HSE predicts that Si-site Mg adjacent to F in an interstitial position (Mg_Si–F_i) in 4H-carborundum (#186) (4H polytype, charge +1, spin 1, on the quasi-cubic site of Si, about Cs symmetry, nucleus: C with 4 Si at 1.88 to 1.90 Å, 2.82 Å from the atom with the most spin, mean of 2 alike) has a principal ¹³C hyperfine coupling constant of smallest magnitude of 3.21 MHz, an intermediate-magnitude principal value of the ¹³C hyperfine tensor of 3.29 MHz, a ¹³C hyperfine tensor eigenvalue with the largest absolute value of 13.5 MHz and a core spin-polarisation contribution to the ¹³C Fermi contact term of -3.64 MHz.

HSE predicts that substitutional Be adjacent to H in an interstitial position (Be_C–H_i) in diamond (carbon) (charge 0, spin 1/2, about Cs symmetry, nucleus: C with 4 C at 1.50 to 1.56 Å, 1.5 Å from the atom with the most spin) (remark: probably depends on the cell's size) has a principal ¹³C hyperfine coupling constant of smallest magnitude of -3.05 MHz, an intermediate-magnitude principal value of the ¹³C hyperfine tensor of -10.5 MHz, a ¹³C hyperfine tensor eigenvalue with the largest absolute value of -11.4 MHz and a core spin-polarisation contribution to the ¹³C Fermi contact term of -1.27 MHz.